Calculated properties

crystal, system, theory, remark, initial-state contribution to the O 1s binding energy shift from the average over O atoms in the defect-free film [eV], initial-state O 1s core-level binding energy shift relative to the same atom in the defect-free structure [eV]
amorphous Ga-Zn oxide (Ga:Zn = 1:2), "O atom (bonded to 1 Ga and 3 Zn; 3.94 Å from the defect) at interstitial H (charge +1; as a hydroxyl; nearest metals Zn at 2.2 Å, Ga at 2.5 Å, Zn at 2.5 Å, Zn at 2.9 Å and Ga at 3.0 Å)", r2SCAN meta-GGA, "not checked against measurements; a learned potential made the glass; without the cell's charged background, about 0.2 eV higher per unit of positive charge; with the core hole its sign may differ", 0.40, 0.17